Relaxed structures from a DFT study of an O vacancy near the interface of amorphous Al2O3 on monolayer MoS2

They can include metastable forms and reference structures, such as a clean host or a free molecule. Learned potentials proposed many of the starting structures, and made any amorphous part.

A reaction's end (Al60H10Mo16O93S32, charge +2), relaxed in r2SCAN+rVV10:
211
Lattice="12.6898 0 0 0 10.9897 0 0 0 19.6064" pbc="T T T"
S 3.627 1.658 1.509
S 6.795 1.658 1.507
S 9.967 1.659 1.515
S 2.029 4.4 1.535
S 5.207 4.402 1.507
S 8.378 4.406 1.503
S 11.563 4.406 1.505
S 3.633 7.143 1.505
S 6.792 7.149 1.513
S 0.457 7.154 1.494
S 9.956 7.159 1.504
S 2.054 9.891 1.524
S 5.215 9.893 1.514
S 8.375 9.898 1.511
S 11.528 9.899 1.531
S 0.426 1.669 1.588
Mo 11.556 6.243 3.05
Mo 2.046 0.744 3.073
Mo 5.212 0.739 3.067
Mo 8.377 0.742 3.067
Mo 11.54 0.739 3.091
Mo 0.445 3.51 3.106
Mo 3.627 3.487 3.076
Mo 6.795 3.489 3.068
Mo 9.97 3.503 3.065
Mo 2.041 6.241 3.065
Mo 5.21 6.226 3.073
Mo 8.377 6.232 3.065
Mo 0.442 8.976 3.064
Mo 3.639 8.968 3.071
Mo 6.798 8.98 3.076
Mo 9.955 8.984 3.075
S 3.633 1.649 4.62
S 0.452 1.66 4.646
S 6.794 1.659 4.628
S 9.96 1.675 4.619
S 2.047 4.424 4.638
S 5.213 4.396 4.633
S 8.38 4.404 4.627
S 11.542 4.442 4.617
S 0.45 7.148 4.62
S 3.627 7.142 4.632
S 6.795 7.145 4.631
S 9.968 7.148 4.618
S 2.038 9.88 4.592
S 5.212 9.899 4.631
S 8.375 9.904 4.636
S 11.552 9.893 4.631
H 2.066 10.679 6.561
H 8.34 6.875 6.753
H 10.412 9.271 6.782
H 8.791 1.539 6.938
H 3.279 2.326 7.299
O 2.301 2.667 7.33
O 11.398 3.4 7.275
O 2.252 10.931 7.483
H 11.35 6.357 7.588
O 9.311 1.408 7.737
O 8.514 6.912 7.707
O 10.661 9.026 7.688
O 12.318 0.611 7.822
O 4.736 2.08 7.765
O 0.824 8.806 7.858
Al 11.034 1.893 7.984
O 6.743 4.573 8.034
O 3.999 4.871 8.011
O 1.086 5.367 8.037
Al 1.313 1.383 8.188
Al 10.207 7.328 8.221
Al 2.402 4.15 8.33
Al 12.183 9.864 8.292
Al 5.357 3.615 8.396
Al 12.299 4.349 8.375
Al 1.111 7.136 8.437
O 2.874 7.603 8.386
O 4.562 9.921 8.432
Al 2.656 9.446 8.495
O 5.726 7.192 8.594
Al 5.197 0.655 8.681
Al 7.178 6.083 8.664
Al 4.129 6.441 8.789
O 6.852 1.098 9.125
O 0.508 2.88 9.13
Al 8.588 1.412 9.428
Al 5.573 8.774 9.39
O 2.225 1.165 9.684
O 10.661 1.932 9.742
O 11.582 4.694 9.93
O 10.175 7.197 9.917
O 2.727 3.877 10.037
O 0.238 7.266 9.959
O 12.036 9.902 10.037
O 5.31 3.429 10.192
O 2.142 9.703 10.22
O 9.323 10.957 10.175
O 6.913 9.356 10.287
O 7.652 6.207 10.359
O 4.816 0.633 10.454
O 3.812 6.175 10.518
Al 1.71 2.591 10.6
O 8.023 2.551 10.68
Al 11.054 0.226 10.803
Al 11.732 3.012 10.778
Al 11.569 6.286 10.779
Al 3.111 0.226 10.944
Al 6.21 1.928 10.886
O 4.643 8.605 10.876
Al 0.6 8.807 10.938
Al 4.075 4.475 11.125
Al 8.23 10.072 11.193
O 12.441 1.238 11.346
Al 8.981 7.135 11.384
Al 3.483 7.543 11.654
O 0.566 3.333 11.787
Al 6.88 5.62 11.835
Al 5.615 9.944 11.798
O 9.225 8.812 11.898
O 7.02 0.181 12.023
O 2.559 1.711 12.072
Al 8.818 3.103 12.122
O 10.558 3.429 12.105
O 10.253 6.138 12.084
O 1.799 7.896 12.083
O 5.35 4.99 12.324
O 12.598 5.718 12.256
O 12.102 8.431 12.331
O 3.905 10.412 12.396
O 10.585 10.819 12.524
O 5.837 2.291 12.645
O 2.917 4.372 12.602
O 7.712 4.309 12.725
Al 0.7 1.619 12.847
O 7.784 6.795 12.796
Al 1.033 4.462 13.102
Al 10.945 4.893 13.127
Al 0.508 7.164 13.15
Al 10.628 9.129 13.149
O 8.778 1.776 13.242
O 6.199 9.006 13.205
O 4.042 7.127 13.321
Al 3.21 2.709 13.613
O 1.364 0.049 13.652
Al 10.301 1.064 13.729
Al 7.046 1.24 13.665
Al 6.081 3.823 13.732
Al 3.109 10.807 13.857
Al 3.431 5.585 14.026
O 11.991 1.567 14.073
O 1.474 2.871 14.105
O 1.612 5.888 14.123
Al 8.114 5.726 14.171
Al 4.927 8.374 14.211
O 12.202 4.361 14.316
O 9.641 4.794 14.347
O 4.323 3.889 14.506
O 9.459 8.624 14.531
O 3.704 1.278 14.643
O 12.144 7.151 14.662
O 6.551 5.254 14.843
Al 7.508 9.129 14.819
O 11.699 9.74 14.818
O 6.95 10.885 14.837
O 6.85 2.611 14.854
O 3.641 9.477 14.904
Al 0.244 10.962 15.021
O 9.794 0.438 15.248
Al 12.592 2.836 15.394
O 6.039 8.24 15.542
Al 0.047 5.652 15.699
O 3.675 5.893 15.816
O 8.45 6.561 15.786
Al 10.091 7.156 15.84
Al 12.56 8.376 15.968
Al 9.907 4.356 16.081
O 1.148 9.641 16.113
Al 10.028 9.821 16.078
O 0.516 1.279 16.214
O 10.811 2.83 16.247
Al 4.402 4.341 16.298
Al 4.078 1.426 16.401
O 11.005 5.699 16.421
O 0.677 4.12 16.486
Al 2.875 9.519 16.494
O 8.256 9.623 16.482
Al 7.014 2.747 16.624
Al 7.078 5.501 16.648
O 0.981 7.008 16.635
Al 7.065 0.018 16.689
Al 9.855 1.412 16.716
O 3.342 2.994 16.81
O 8.332 4.125 16.815
O 10.938 8.384 16.778
O 5.728 1.308 16.896
O 5.897 4.082 17.085
Al 2.658 6.619 17.116
O 3.009 0.185 17.187
O 8.161 1.438 17.17
Al 5.572 8.08 17.236
O 3.638 8.153 17.329
O 10.588 0.01 17.507
Al 1.969 3.806 17.623
Al 1.358 0.771 17.654
O 6.308 6.646 17.727
O 5.952 9.791 17.729
H 11.364 10.857 18.083
O 2.675 5.264 18.18
H 5.414 10.241 18.39
O 1.506 2.34 18.541
O 0.358 10.794 18.669
H 0.569 9.919 18.995
H 0.99 2.334 19.369

A reaction's end (Al60H10Mo16O93S32, charge +2), relaxed in r2SCAN+rVV10:
211
Lattice="12.6898 0 0 0 10.9897 0 0 0 19.6064" pbc="T T T"
S 3.534 1.707 1.489
S 6.697 1.706 1.482
S 9.867 1.704 1.487
S 1.933 4.456 1.504
S 5.111 4.455 1.485
S 8.279 4.454 1.474
S 11.461 4.456 1.477
S 0.357 7.206 1.476
S 3.536 7.194 1.49
S 6.691 7.201 1.492
S 9.859 7.21 1.476
S 1.962 9.939 1.513
S 5.117 9.942 1.495
S 8.278 9.946 1.486
S 11.432 9.948 1.501
S 0.327 1.714 1.561
Mo 5.117 0.789 3.046
Mo 8.278 0.789 3.041
Mo 6.699 3.538 3.042
Mo 9.869 3.549 3.035
Mo 1.942 6.292 3.046
Mo 8.281 6.281 3.036
Mo 11.453 6.292 3.025
Mo 0.339 9.029 3.043
Mo 1.95 0.797 3.052
Mo 11.442 0.782 3.063
Mo 3.53 3.538 3.05
Mo 0.346 3.558 3.073
Mo 5.114 6.277 3.055
Mo 3.543 9.018 3.055
Mo 6.702 9.031 3.053
Mo 9.861 9.036 3.05
S 0.353 1.71 4.619
S 3.538 1.702 4.597
S 6.699 1.709 4.604
S 9.862 1.721 4.592
S 5.118 4.444 4.609
S 1.946 4.469 4.612
S 8.285 4.454 4.599
S 11.441 4.484 4.588
S 0.344 7.2 4.599
S 3.529 7.191 4.615
S 6.707 7.196 4.61
S 9.863 7.201 4.588
S 1.935 9.934 4.574
S 11.452 9.942 4.61
S 5.119 9.95 4.612
S 8.282 9.952 4.612
H 2.088 10.672 6.56
H 8.832 1.441 6.928
H 8.148 7.306 6.854
H 11.213 6.512 7.124
H 3.294 2.326 7.3
O 2.32 2.666 7.343
O 11.455 3.389 7.3
H 10.79 5.937 7.375
O 2.312 10.931 7.472
O 10.739 9.08 7.637
O 9.342 1.415 7.743
O 12.378 0.608 7.824
O 4.769 2.085 7.781
O 8.395 7.144 7.78
O 0.895 8.803 7.877
Al 11.072 1.859 7.976
O 6.79 4.582 8.048
O 4.048 4.869 8.015
O 1.103 5.359 8.057
Al 1.353 1.353 8.2
Al 12.178 9.83 8.242
Al 2.459 4.151 8.327
Al 5.408 3.61 8.409
Al 12.392 4.252 8.433
O 2.923 7.591 8.415
Al 9.877 7.898 8.425
O 4.601 9.92 8.434
Al 1.176 7.14 8.472
Al 2.681 9.444 8.493
O 5.741 7.191 8.6
Al 5.225 0.653 8.688
Al 7.179 6.093 8.698
Al 4.167 6.43 8.81
O 6.885 1.083 9.13
O 0.549 2.834 9.175
Al 8.627 1.389 9.43
Al 5.618 8.78 9.386
O 2.279 1.151 9.689
O 10.692 1.905 9.742
O 11.607 4.678 9.925
O 0.234 7.249 9.949
O 10.148 7.168 9.918
O 2.764 3.866 10.034
O 12.088 9.897 10.029
O 5.358 3.431 10.209
O 7.008 9.304 10.239
O 2.188 9.686 10.227
O 9.356 10.916 10.17
O 7.646 6.187 10.395
O 4.853 0.621 10.468
O 3.856 6.16 10.534
Al 1.761 2.573 10.619
O 8.058 2.519 10.693
Al 11.091 0.195 10.8
Al 11.759 2.974 10.8
Al 11.581 6.267 10.775
Al 6.244 1.911 10.9
O 4.704 8.603 10.876
Al 0.616 8.801 10.929
Al 3.145 0.204 10.95
Al 4.104 4.454 11.139
Al 8.261 10.05 11.207
O 12.454 1.219 11.369
Al 8.973 7.101 11.435
Al 3.514 7.554 11.639
O 0.598 3.312 11.795
Al 5.633 9.927 11.83
Al 6.88 5.587 11.873
O 9.247 8.782 11.915
O 7.044 0.146 12.025
O 2.58 1.679 12.085
Al 8.84 3.085 12.137
O 10.583 3.41 12.114
O 10.272 6.11 12.08
O 1.822 7.878 12.058
O 12.618 5.695 12.26
O 12.128 8.405 12.334
O 5.349 4.966 12.377
O 3.926 10.379 12.4
O 10.602 10.788 12.525
O 2.95 4.317 12.596
O 5.867 2.266 12.662
O 7.726 4.281 12.739
O 7.794 6.766 12.829
Al 0.729 1.595 12.858
Al 1.071 4.44 13.111
Al 10.976 4.875 13.134
Al 0.556 7.137 13.146
O 8.801 1.751 13.249
O 6.228 8.981 13.222
Al 10.661 9.101 13.165
O 4.078 7.124 13.282
Al 3.235 2.688 13.648
O 1.383 0.019 13.658
Al 10.323 1.035 13.731
Al 7.073 1.219 13.682
Al 6.074 3.79 13.79
Al 3.128 10.768 13.859
Al 3.52 5.554 13.988
O 12.01 1.543 14.082
O 1.492 2.842 14.121
O 1.68 5.86 14.102
Al 8.135 5.689 14.193
Al 4.956 8.328 14.226
O 12.233 4.347 14.329
O 9.667 4.769 14.354
O 9.488 8.578 14.546
O 3.74 1.232 14.634
O 4.314 3.871 14.563
O 12.22 7.13 14.67
Al 7.532 9.105 14.828
O 11.712 9.718 14.829
O 6.982 10.859 14.848
O 6.868 2.576 14.877
O 6.577 5.223 14.854
O 3.669 9.441 14.908
Al 0.267 10.931 15.028
O 9.812 0.417 15.252
Al 12.599 2.807 15.4
O 6.074 8.219 15.556
Al 0.055 5.626 15.712
O 3.799 5.987 15.727
O 8.458 6.521 15.815
Al 10.079 7.145 15.883
Al 12.59 8.341 15.982
Al 9.907 4.338 16.095
O 1.18 9.597 16.092
Al 10.065 9.804 16.084
O 0.536 1.251 16.223
O 10.822 2.814 16.255
Al 4.116 1.379 16.386
O 11.014 5.686 16.424
O 0.674 4.095 16.514
Al 4.301 4.393 16.46
Al 2.901 9.496 16.497
O 8.292 9.594 16.488
Al 7.004 2.719 16.646
Al 9.869 1.391 16.722
Al 7.061 5.459 16.656
O 1.021 6.951 16.667
Al 7.099 10.977 16.703
O 3.326 2.892 16.785
O 8.329 4.094 16.829
O 10.969 8.361 16.791
O 5.753 1.265 16.913
Al 2.733 6.617 17.016
O 5.872 4.052 17.086
O 3.034 0.148 17.189
O 8.178 1.414 17.185
Al 5.602 8.057 17.247
O 3.667 8.143 17.344
O 10.61 10.98 17.508
Al 1.986 3.719 17.591
Al 1.391 0.743 17.656
O 6.306 6.609 17.741
O 5.996 9.759 17.75
O 2.962 5.123 17.905
H 11.391 10.827 18.077
H 5.454 10.211 18.407
O 1.52 2.307 18.565
O 0.358 10.744 18.612
H 0.623 9.984 19.131
H 0.939 2.307 19.353

A reaction's end (Al60H10Mo16O93S32, charge +2), relaxed in r2SCAN+rVV10:
211
Lattice="12.6898 0 0 0 10.9897 0 0 0 19.6064" pbc="T T T"
S 3.618 1.718 1.517
S 6.785 1.716 1.518
S 9.953 1.715 1.526
S 2.018 4.465 1.529
S 5.201 4.463 1.515
S 8.368 4.465 1.514
S 11.545 4.467 1.512
S 0.44 7.218 1.506
S 3.624 7.204 1.514
S 6.783 7.211 1.524
S 9.944 7.221 1.518
S 2.041 9.953 1.538
S 5.206 9.955 1.525
S 8.367 9.956 1.526
S 11.511 9.956 1.542
S 0.409 1.722 1.594
Mo 2.035 0.807 3.082
Mo 5.2 0.801 3.078
Mo 8.365 0.798 3.08
Mo 11.527 0.791 3.1
Mo 3.616 3.549 3.077
Mo 6.785 3.548 3.078
Mo 0.432 3.569 3.103
Mo 9.958 3.56 3.075
Mo 2.028 6.304 3.071
Mo 5.2 6.287 3.081
Mo 8.368 6.291 3.076
Mo 11.542 6.303 3.061
Mo 0.424 9.04 3.076
Mo 3.629 9.029 3.078
Mo 6.788 9.041 3.087
Mo 9.946 9.043 3.095
S 0.438 1.72 4.65
S 3.62 1.716 4.628
S 6.782 1.718 4.64
S 9.95 1.73 4.63
S 2.033 4.484 4.637
S 5.201 4.456 4.639
S 8.371 4.462 4.638
S 11.533 4.498 4.623
S 0.436 7.21 4.63
S 3.615 7.203 4.638
S 6.786 7.205 4.642
S 9.956 7.204 4.633
S 2.025 9.942 4.602
S 5.2 9.96 4.641
S 8.364 9.961 4.652
S 11.539 9.951 4.651
H 2.11 10.771 6.563
H 8.387 7.007 6.817
H 8.773 1.367 6.93
H 3.205 2.365 7.309
O 11.359 3.426 7.294
O 2.238 2.714 7.368
O 2.288 0.023 7.489
O 9.293 1.406 7.737
O 10.76 8.953 7.683
O 12.311 0.638 7.839
O 4.723 2.131 7.756
H 11.322 6.199 7.761
O 8.558 6.929 7.769
O 0.901 8.876 7.873
Al 11.011 1.893 7.964
O 6.755 4.599 8.017
O 4.006 4.911 8.003
O 1.087 5.411 8.053
Al 1.263 1.402 8.205
Al 12.122 9.829 8.235
Al 2.408 4.209 8.325
Al 12.248 4.462 8.315
Al 10.253 7.442 8.266
Al 5.363 3.655 8.379
Al 1.141 7.194 8.42
O 2.909 7.631 8.386
O 4.581 9.955 8.415
Al 2.658 9.487 8.465
Al 5.194 0.697 8.65
O 5.75 7.213 8.597
Al 7.201 6.102 8.659
Al 4.153 6.471 8.795
O 6.853 1.1 9.118
O 0.412 2.977 9.215
Al 8.595 1.404 9.428
Al 5.588 8.807 9.366
O 2.142 1.198 9.709
O 10.612 1.959 9.719
H 10.486 4.884 9.825
O 11.442 4.77 9.946
O 2.736 3.901 10.021
O 10.169 7.17 9.982
O 0.298 7.308 9.959
O 12.099 9.925 10.038
O 5.339 3.498 10.188
O 2.202 9.73 10.215
O 9.326 10.954 10.207
O 6.925 9.344 10.295
O 4.777 0.742 10.404
O 7.65 6.157 10.376
O 3.811 6.189 10.523
Al 1.715 2.645 10.611
O 8.013 2.54 10.684
Al 11.049 0.163 10.81
Al 11.748 2.913 10.776
Al 3.12 0.267 10.926
Al 6.188 1.956 10.865
O 4.663 8.612 10.856
Al 0.666 8.862 10.894
Al 11.614 6.643 11.005
Al 4.075 4.484 11.123
Al 8.229 10.059 11.205
O 12.373 1.231 11.375
Al 8.937 7.106 11.418
Al 3.485 7.579 11.633
O 0.546 3.323 11.801
Al 6.851 5.569 11.844
Al 5.639 9.883 11.827
O 9.189 8.784 11.929
O 7.009 0.14 12.043
O 2.538 1.705 12.074
Al 8.811 3.068 12.133
O 10.542 3.449 12.052
O 1.807 7.978 12.11
O 12.641 5.712 12.247
O 10.254 6.184 12.182
O 12.028 8.256 12.205
O 5.312 4.981 12.379
O 3.942 10.429 12.363
O 10.615 10.733 12.536
O 5.834 2.274 12.641
O 2.924 4.311 12.579
O 7.693 4.268 12.725
Al 0.702 1.597 12.845
O 7.751 6.749 12.808
Al 1.055 4.439 13.113
Al 10.942 4.864 13.127
O 8.799 1.721 13.227
Al 0.6 7.122 13.169
O 6.21 8.954 13.231
Al 10.618 9.045 13.156
O 4.051 7.128 13.267
O 1.365 0.011 13.62
Al 3.211 2.682 13.632
Al 10.31 0.992 13.724
Al 7.045 1.201 13.657
Al 6.051 3.778 13.777
Al 3.119 10.762 13.824
Al 3.533 5.54 13.964
O 11.985 1.538 14.067
O 1.466 2.84 14.114
O 1.691 5.856 14.089
Al 8.108 5.666 14.168
Al 4.933 8.308 14.231
O 12.212 4.352 14.314
O 9.627 4.714 14.338
O 4.292 3.859 14.549
O 3.712 1.226 14.616
O 12.237 7.131 14.649
O 9.468 8.548 14.55
O 6.551 5.207 14.842
Al 7.499 9.091 14.816
O 11.711 9.683 14.779
O 6.966 10.847 14.839
O 6.853 2.559 14.854
O 3.65 9.438 14.881
Al 0.257 10.908 15.003
O 9.804 0.394 15.25
Al 12.575 2.794 15.389
O 6.049 8.209 15.56
Al 0.023 5.619 15.712
O 3.795 5.984 15.708
O 8.427 6.494 15.799
Al 10.031 7.143 15.885
Al 12.577 8.331 15.971
Al 9.874 4.321 16.08
O 1.169 9.581 16.055
Al 10.038 9.789 16.086
O 0.513 1.229 16.204
O 10.802 2.803 16.249
Al 4.093 1.37 16.367
Al 4.275 4.385 16.449
O 10.979 5.682 16.391
O 0.643 4.085 16.504
Al 2.885 9.492 16.475
O 8.269 9.574 16.479
Al 6.983 2.701 16.628
Al 7.032 5.44 16.644
Al 9.853 1.376 16.719
O 0.998 6.935 16.663
Al 7.076 10.963 16.693
O 3.299 2.881 16.764
O 8.302 4.076 16.823
O 10.953 8.351 16.774
O 5.731 1.251 16.893
Al 2.717 6.609 16.993
O 5.846 4.032 17.068
O 3.014 0.141 17.169
O 8.159 1.397 17.169
Al 5.58 8.043 17.25
O 3.646 8.136 17.324
O 10.594 10.962 17.503
Al 1.371 0.735 17.643
Al 1.964 3.708 17.575
O 6.281 6.59 17.732
O 5.977 9.746 17.749
O 2.945 5.111 17.875
H 11.367 10.799 18.081
H 5.454 10.193 18.425
O 1.501 2.298 18.551
O 0.357 10.7 18.575
H 0.644 10.061 19.229
H 0.959 2.292 19.367

A reaction's end (Al60H10Mo16O93S32, charge +2), relaxed in r2SCAN+rVV10:
211
Lattice="12.6898 0 0 0 10.9897 0 0 0 19.6064" pbc="T T T"
S 3.643 1.695 1.515
S 6.811 1.694 1.517
S 9.979 1.693 1.526
S 2.043 4.44 1.53
S 5.226 4.439 1.515
S 8.394 4.442 1.515
S 11.572 4.443 1.513
S 0.466 7.191 1.504
S 3.65 7.179 1.511
S 6.81 7.186 1.525
S 9.97 7.197 1.519
S 2.066 9.93 1.532
S 5.232 9.932 1.521
S 8.392 9.934 1.523
S 11.535 9.934 1.538
S 0.434 1.699 1.596
Mo 2.06 0.783 3.079
Mo 5.226 0.777 3.075
Mo 8.39 0.776 3.079
Mo 11.553 0.768 3.1
Mo 0.458 3.546 3.105
Mo 3.641 3.524 3.077
Mo 6.811 3.525 3.078
Mo 9.984 3.537 3.076
Mo 2.055 6.279 3.069
Mo 5.225 6.263 3.081
Mo 8.395 6.267 3.078
Mo 11.569 6.279 3.061
Mo 0.45 9.015 3.07
Mo 3.654 9.005 3.074
Mo 6.814 9.02 3.084
Mo 9.972 9.022 3.092
S 0.465 1.695 4.65
S 3.645 1.69 4.626
S 6.807 1.695 4.639
S 9.977 1.706 4.63
S 5.225 4.432 4.639
S 8.397 4.438 4.64
S 2.06 4.46 4.638
S 11.559 4.475 4.625
S 0.464 7.188 4.628
S 3.64 7.18 4.636
S 6.811 7.184 4.64
S 9.984 7.186 4.632
S 2.05 9.916 4.596
S 5.225 9.937 4.638
S 8.39 9.94 4.65
S 11.568 9.927 4.647
H 2.064 10.71 6.565
H 8.169 7.015 6.731
H 8.766 1.406 6.925
H 3.23 2.336 7.289
O 2.263 2.679 7.343
O 11.403 3.388 7.268
H 11.299 6.295 7.502
O 2.266 10.964 7.482
O 9.285 1.436 7.733
O 8.464 6.947 7.656
O 10.678 9.041 7.686
O 12.312 0.614 7.837
O 4.731 2.104 7.766
Al 10.21 7.447 7.948
O 0.849 8.842 7.884
Al 11.017 1.874 7.959
O 6.741 4.592 8.035
O 3.996 4.885 8.005
O 1.079 5.378 8.045
Al 1.28 1.376 8.201
Al 2.401 4.166 8.325
Al 12.094 9.828 8.252
Al 5.354 3.633 8.39
Al 12.293 4.349 8.36
Al 1.104 7.159 8.417
O 2.872 7.609 8.396
O 4.559 9.941 8.428
Al 2.621 9.462 8.487
Al 7.161 6.112 8.645
O 5.718 7.209 8.591
Al 5.187 0.675 8.671
Al 4.124 6.451 8.789
O 6.846 1.102 9.131
O 0.481 2.891 9.164
Al 8.588 1.424 9.42
Al 5.569 8.799 9.374
H 9.877 5.981 9.593
O 2.2 1.169 9.694
O 10.636 1.951 9.722
O 10.096 6.927 9.715
O 11.566 4.714 9.921
O 2.727 3.88 10.029
O 0.226 7.279 9.952
O 12.055 9.91 10.047
O 5.325 3.467 10.195
O 2.161 9.708 10.232
O 9.318 10.972 10.18
O 6.921 9.336 10.285
O 4.801 0.68 10.441
O 7.649 6.178 10.366
O 3.823 6.171 10.519
Al 1.71 2.601 10.605
O 8.012 2.558 10.679
Al 11.046 0.208 10.791
Al 11.731 2.993 10.761
Al 11.689 6.268 10.819
Al 3.115 0.233 10.938
Al 6.196 1.942 10.873
O 4.657 8.606 10.866
Al 0.606 8.834 10.928
Al 4.063 4.468 11.125
Al 8.237 10.064 11.173
O 12.393 1.246 11.361
Al 8.9 7.105 11.46
Al 3.485 7.555 11.631
O 0.558 3.33 11.794
Al 6.845 5.561 11.835
O 9.263 8.769 11.808
Al 5.631 9.908 11.817
O 7.03 0.142 12.04
O 10.279 6.16 12.017
O 2.54 1.698 12.079
Al 8.813 3.09 12.122
O 10.547 3.453 12.084
O 1.803 7.901 12.07
O 12.622 5.706 12.278
O 12.108 8.392 12.323
O 5.316 4.969 12.365
O 3.925 10.407 12.382
O 10.564 10.779 12.52
O 5.839 2.276 12.644
O 2.916 4.331 12.593
O 7.703 4.289 12.733
Al 0.691 1.605 12.842
O 7.747 6.76 12.805
Al 1.051 4.439 13.123
Al 10.947 4.897 13.115
Al 10.645 9.097 13.145
O 8.783 1.763 13.237
Al 0.558 7.156 13.167
O 6.21 8.967 13.223
O 4.052 7.124 13.274
O 1.354 0.024 13.636
Al 3.202 2.691 13.637
Al 10.294 1.03 13.722
Al 7.045 1.22 13.66
Al 6.037 3.79 13.779
Al 3.104 10.775 13.835
Al 3.497 5.557 13.986
O 11.978 1.547 14.07
O 1.459 2.848 14.119
O 1.657 5.866 14.114
Al 8.085 5.696 14.185
Al 4.923 8.329 14.221
O 12.196 4.356 14.32
O 9.642 4.82 14.331
O 9.45 8.577 14.498
O 3.707 1.238 14.621
O 4.282 3.874 14.554
O 12.194 7.136 14.666
O 6.532 5.229 14.843
Al 7.489 9.115 14.814
O 11.676 9.723 14.815
O 6.944 10.868 14.839
O 6.841 2.58 14.859
O 3.636 9.446 14.889
Al 0.243 10.929 15.013
O 9.775 0.423 15.242
Al 12.566 2.808 15.39
O 6.035 8.229 15.555
Al 0.02 5.63 15.712
O 3.775 5.994 15.724
O 8.409 6.539 15.799
Al 10.036 7.148 15.864
Al 12.556 8.344 15.983
Al 9.876 4.346 16.072
O 1.151 9.593 16.061
Al 10.035 9.812 16.065
O 0.502 1.249 16.214
O 10.786 2.821 16.233
Al 4.085 1.383 16.372
O 10.975 5.694 16.414
O 0.636 4.095 16.508
Al 4.267 4.399 16.458
Al 2.869 9.502 16.479
O 8.264 9.596 16.465
Al 6.973 2.722 16.629
Al 7.021 5.466 16.647
Al 9.838 1.396 16.712
O 0.985 6.953 16.669
Al 7.068 10.983 16.691
O 3.293 2.897 16.772
O 8.296 4.104 16.799
O 10.925 8.364 16.77
O 5.723 1.272 16.899
Al 2.701 6.623 17.01
O 5.842 4.055 17.076
O 3.003 0.153 17.17
O 8.148 1.421 17.174
Al 5.566 8.065 17.245
O 3.632 8.151 17.333
O 10.587 10.984 17.49
Al 1.363 0.749 17.648
Al 1.954 3.721 17.582
O 6.267 6.613 17.734
O 5.972 9.765 17.745
O 2.93 5.125 17.893
H 11.353 10.82 18.074
H 5.451 10.213 18.421
O 1.497 2.31 18.558
O 0.351 10.717 18.586
H 0.64 10.063 19.224
H 0.957 2.3 19.374
